Calculated properties

[PET-OMAD-S (machine-learned potential)] CaRuRhC2 (I-4m2), (100) surface, 7.4 Å film: surface energy = 1.53 J/m^2
[DFT-LDA] Zr2CoNi (P21/m), (010) surface, 4.0 Å film (remark: doubtful: it includes the strain energy of another functional's geometry): surface energy = 2.20 J/m^2